formula, space group, method, result
Mn₃GeCl₈, #166, r²SCAN+U+rVV10, calculated least direct gap slope with log volume 2.08 eV; log moment slope with log volume 0.01; hydrostatic bulk modulus 20.5 GPa
Li2AuTl, F-43m, r²SCAN, colour CIELAB (L*) 92; colour CIELAB (a*) -7; colour CIELAB (b*) 23; colour CIELAB (C*) 24
Na₂YMnSe₄, #10, r²SCAN, mean Bader charge (Na) 0.86 e; mean Bader charge (Y) 1.96 e; mean Bader charge (Mn) 1.23 e; mean Bader charge (Se) -1.23 e
TbHg, #221, r²SCAN, reflectance (450 nm) 52 %; reflectance (550 nm) 49 %; reflectance (633 nm) 48 %; reflectance (650 nm) 48 %